First-principles data

According to r2SCAN+rVV10, a neutral O vacancy (next to 1 Nb and 2 Ni) in NiNbO4 in I41md (36-atom cell) has a net magnetic moment of the simulation cell (spin only) of 8 Bohr magnetons and a maximum site-projected spin moment of 1.426 Bohr magnetons.
At the rVV10 level, a neutral missing Cl atom (2-fold site) in OsCl₄ in Cmmm, no. 65 (supercell of 30 atoms) shows a net magnetic moment of the simulation cell (spin only) of 1 Bohr magnetons and a maximum site-projected spin moment of 1.583 Bohr magnetons.
At the rev-vdW-DF2 level, a neutral missing I atom (site 3 of 3) in PbCa₂I₆ in R3̄m, no. 166 (supercell of 36 atoms) shows a net magnetic moment of the simulation cell (spin only) of 1 Bohr magnetons and a maximum site-projected spin moment of 0.109 Bohr magnetons.
At the PBEsol+D3(BJ) level, a C substitutional on P in PbKP in P6₃mc, no. 186 (C doping level: 25%) (remark: doubtful) shows a net magnetic moment of the simulation cell (spin only) of 0.225 Bohr magnetons and a maximum site-projected spin moment of 0.175 Bohr magnetons.
According to rev-vdW-DF2, Zr substituting for Pb in rock-salt PbSe in Fm-3m (1 in 16) (remark: doubtful: the moment doesn't fit the electron count, so bands are partly filled on this k-mesh) has a net magnetic moment of the simulation cell (spin only) of 0.815 Bohr magnetons and a maximum site-projected spin moment of 0.095 Bohr magnetons.
At the DFT (r2SCAN) level, a Rh substitutional on Ge (site 2 of 2) in GeSe₂ in Fdd2, no. 43 (site fraction 1/12) shows a net magnetic moment of the simulation cell (spin only) of 1 Bohr magnetons and a maximum site-projected spin moment of 0.404 Bohr magnetons.
At the DFT-LDA level, a Cr substitutional on Li (3-fold site) in Li₂O in Pnma, no. 62 (site fraction 1/32) shows a net magnetic moment of the simulation cell (spin only) of 5 Bohr magnetons and a maximum site-projected spin moment of 3.976 Bohr magnetons.
According to DSH, Fe substituting for Zn (site 3 of 4) in MgZn2O3 in Amm2 (1 in 8) has a net magnetic moment of the simulation cell (spin only) of 4 Bohr magnetons and a maximum site-projected spin moment of 3.723 Bohr magnetons.